Computed values

Calculations on a rutile cell of 8 TiO2 formula units with 2 Ti replaced with Dy and 1 O atom removed (most stable configuration found, fully relaxed cell, orthorhombic Imm2, parent rutile axes with a ≤ b) with PBEsol on r2SCAN+rVV10 geometries (remark: this method missed its lab check) yield an ε∞,aa of 5.36, an ion-clamped dielectric constant along b of 5.36 and an electronic (ion-clamped) permittivity along c of 5.93. Calculations on intact adsorbed EtSH on (2×2)-O_fcc/Ir(111) at θ_O = 0.25 (adsorbed at a surface density of 0.98 × 10¹⁴ per cm²) with r2SCAN on r2SCAN+rVV10 geometries yield a work function after adsorption of 4.60 eV. Calculations on a Si dangling bond (backed by two O and one Si) near the interface of SiO2 on Si(110) (1.4 Å into the amorphous SiO2 from interface 1, total charge -1, reaction: Si-H + H in a bond of the channel → bare Si + H2) with DFT (r2SCAN) (remark: one path at one site in one model; the bonds that change differ from those named; the products have a lower arrangement; only H's modes are counted; the same calculation in HSE06 missed its lab check) yield a ΔZPE of the forward barrier for H of -0.126 eV, a ΔZPE of the forward barrier for D of -0.089 eV, a change in reverse barrier height due to zero-point energy, H case of -0.098 eV, a ΔE_ZPE,rev (D) of -0.069 eV, a ZPE correction to the reaction energy (H) of -0.028 eV and a change in reaction energy due to zero-point energy, deuterated of -0.020 eV. With DFT (r2SCAN), we obtain for an O atom (bonded to 1 In and 3 Zn; 2.56 Å from the defect) at an O vacancy holding two H (charge 0; as two H on metals; the missing O was bonded to 3 In; nearest metals In at 1.9 Å, In at 2.2 Å, In at 2.3 Å, Zn at 2.9 Å and Zn at 3.2 Å) in amorphous indium gallium zinc oxide with an atomic ratio of In:Ga:Zn = 4:2:3 (remark: such values missed their lab check; a learned potential made the glass) a nuclear quadrupole coupling constant C_Q of ¹⁷O of -2.32 MHz and an asymmetry parameter of the nuclear quadrupole interaction of 0.17. With DFT (PBEsol), we obtain for L12 TaRh3 in Pm-3m (r2SCAN structure) a ρλ at constant λ of 9.79 ×10⁻¹⁶ Ω m². Calculations on an O vacancy (charge +1; the missing O was bonded to 1 In, 1 Ga and 2 Zn; nearest metals Ga at 1.6 Å, In at 2.1 Å, Zn at 2.5 Å, Zn at 2.5 Å and Zn at 3.7 Å) in amorphous InGaZnO4 (cooled at 3 K/ps) with DFT (r2SCAN) (remark: not checked against measurements; a learned potential made the glass; this form is never the stable one in HSE06) yield an RMS field spread σB of the whole In, Ga and H EPR hyperfine pattern about its center of gravity of 97.3 mT, a residual In, Ga and H hyperfine-induced ESR width without the dominant nucleus (SD of the full spectrum about its centre) of 35.2 mT and a participation ratio P of the spin distribution (~170-atom cell, whole cell = 1) of 0.036. With ωB97M-V/SMD//B3LYP-D4, we obtain for the second intermediate in the aqueous cleavage of the Si-O bond of Si(CH3)(OH)2-OH (a cluster model of a low-k organosilicate) by HF2⁻ (3 further explicit waters, etchant at 1 mol/L, associative path; at this point: adduct) a WBI of the Si–O bond to the leaving group of 0.68, an IAO-derived charge of the silicon center of 1.83 e, a q_IAO(leaving O) of -0.89 e and a Wiberg bond index of the newly formed Si–F bond of 0.49. With DFT (r2SCAN), we obtain for Hf on Ga's site in zinc-blende GaAs in F-43m an unpaired electron number in the q = +1 state of 0.0, an unpaired electron number in the q = 0 state of 1 and an on-site magnetic moment of Hf in the 0 charge state, integrated over the PAW sphere of 0.46 μB. With harmonic transition-state theory on optB88-vdW//rev-vdW-DF2, we obtain for Al(Me-amd)Cl2* → AlCl2* + Me-amd* on Al/Rh-terminated RhAl(110) (Me-amd: N,N'-dimethylacetamidinate) (remark: the same calculation in rev-vdW-DF2 missed its lab check on barriers; a lower minimum than the products' lies just after the saddle) a 300 °C reverse rate constant per site at unit coverages, log10(k/s⁻¹) of 12.6. Calculations on Sn on As's site in cubic BAs in F-43m (charge -1, no free-carrier scattering, 1e20 defects/cm³) with HSE06 (partly with r2SCAN force constants) + T-matrix and Boltzmann transport (remark: the same calculation in r2SCAN missed its lab check on dopants that give free carriers) yield a phonon thermal conductivity at 300 K with the defect's mass mismatch but unchanged force constants of 249 W/(m K) and a lattice thermal conductivity at 300 K with defect scattering from force-constant changes only of 473 W/(m K). With r2SCAN on r2SCAN+rVV10 geometries, we obtain for intact adsorbed HfCp(NMe2)3 on Mo(110), with half a layer of O in threefold hollows (2×1) (coverage 0.89 per nm²) (remark: at best metastable, as a reacted form is lower) a work function after adsorption of 3.68 eV. With detailed balance with unit sticking on rev-vdW-DF2, we obtain for Al(CH3)Cl2 adsorbed on Rh(111) (remark: this method missed its lab check on binding energies) a log10 of the desorption rate constant in s⁻¹ at 200 °C of -4.1, a log10 of the desorption rate constant in s⁻¹ at 300 °C of -0.5 and a log10 of the desorption rate constant in s⁻¹ at 400 °C of 2.0. With r2SCAN + T-matrix and Boltzmann transport, we obtain for a Mg substitutional on Si in zinc-blende silicon carbide (defect charge -2, concentration 1e20 cm⁻³, carrier-phonon scattering not included) (remark: this method missed its lab check on dopants that give free carriers; the defect's scattering is probably a little low; may not be converged in the phonon mesh) a lattice thermal conductivity at 300 K with defect scattering from force-constant changes only of 325 W/(m K). With LDA on PBEsol geometries, we obtain for a random distribution of Pt on the Si sublattice of diplatinum silicide in I4/mmm, No. 139 (Si-site fraction 18%, overall site fraction 6.1/100) (remark: even the perfect host changes shape in PBEsol, so it may not keep this structure; a cell changed shape, which a film might not allow) an electronic density of states at the Fermi energy, N(EF) of 0.38 states/(eV atom). Calculations on an O atom (bonded to 2 In and 2 Zn; 2.46 Å from the defect) at an O vacancy (charge +2; the missing O was bonded to 2 In and 2 Zn; nearest metals In at 2.0 Å, Zn at 2.4 Å, In at 2.7 Å, Zn at 2.8 Å and In at 3.4 Å) in amorphous indium gallium zinc oxide with an atomic ratio of In:Ga:Zn = 4:1:1 with HSE06 on r2SCAN geometries (remark: such values missed their lab check; a learned potential made the glass; includes a lasting rearrangement of the glass) yield a nuclear quadrupole coupling constant C_Q of ¹⁷O of -2.81 MHz. Calculations on the reaction In* + 3 F* + 2 PMe3(g) → In vacancy + InF3(PMe3)2(g) at a top In atom (originally bonded to 6 F) on InF3 (01-12) (surface unit cell of 1.17 nm²) with rev-vdW-DF2//r2SCAN+rVV10 (remark: not checked against measurements) yield a total reaction energy per atom removed of 1.76 eV. With HSE06 on r2SCAN+rVV10 geometries, we obtain for a vacuum-separated ZrO2 (110) slab containing 6 cation planes and constructed from the tetragonal structure (space group P42/nmc) (reference cell for hkl: 3.6 × 3.6 × 5.2 Å, adsorbate loading per face: 2 H2O per 26 Å²) (remark: not checked against measurements; sensitive to the arrangement of H; the k-mesh can miss a band edge) a VBM depth below the mean vacuum level of the two faces of 6.71 eV, an electron affinity χ (two-surface average) of 0.94 eV and a calculated band gap Eg (counting any surface states) of 5.78 eV. Calculations on SiCl4 on InP(100)(2×2) terminated by P dimers carrying one H per dimer (non-dissociative adsorption, θ = 0.72 nm⁻²) with HSE06-D3//r2SCAN+rVV10 (remark: not checked against measurements; at best metastable, as a reacted form is lower in r2SCAN+rVV10) yield an Ead (negative values indicate attraction to the surface) of -0.67 eV. Calculations on interstitial Sb in amorphous Si2N2O (charge -1, Fermi level at the gap centre, ⟨lowest-energy site⟩ averaged over the simulation cells) with r2SCAN+rVV10 on r2SCAN geometries (remark: not checked against measurements; a learned potential made the glass; the guest binds to a flaw of the glass in some cells; the glass settled further in some cells) yield a solution energy referenced to bulk Sb of 2.57 eV and an incorporation energy relative to an isolated Sb atom of -0.22 eV. With vdW-DF2, we obtain for BMe3 adsorbed on bare TiN(100) (non-dissociative adsorption, θ = 0.86 nm⁻²) (remark: the same calculation in r2SCAN+rVV10 missed its lab check) an Ead (negative values indicate attraction to the surface) of -0.46 eV. Calculations on free-standing single layer of 1T-PtSe2 with one Se atom missing with rev-vdW-DF2 (remark: such values missed their lab check) yield a charge-state transition level (+/0) referenced to the VBM of -0.02 eV, a charge-state transition level (+/0) under the CBM of 1.33 eV, a CTL (+1/0) w.r.t. vacuum of -5.88 eV, a charge-state transition level (0/−) referenced to the VBM of 1.40 eV, a charge-state transition level (0/−) under the CBM of -0.10 eV and a CTL (0/-1) w.r.t. vacuum of -4.46 eV. Calculations on the aqueous-phase scission of the Si-C linkage by F⁻ in the Si(OH)3-CH3 cluster representing a low-κ organosilicate dielectric (3 added explicit waters, c(etchant) = 1 mol/L, along the associative path) with LC-ωPBE-D3(BJ)/SMD//B3LYP-D4 (remark: this method missed its lab check) yield a maximum Gibbs energy rise from the reactants or any minimum to a later transition state at 25 °C of 173.5 kJ/mol and a common logarithm of the transition-state theory (TST) rate per bond per second in 1 molar etchant at 25 °C of -17.6. With HSE06 at r2SCAN's lattice, we obtain for a Ge substitutional on Si paired with a C substitutional on N in β-silicon nitride (C1 geometry, q = +1) a length of the defect's C-N bond of 1.646 Å. With ωB97M-V//ωB97X-D3(BJ), we obtain for the gas-phase dissociative ionization e⁻ + In(EtCp)Me → In(EtCp) + CH3⁺ + 2 e⁻ (remark: not checked against measurements) a thermochemical onset at 0 K of 9.98 eV.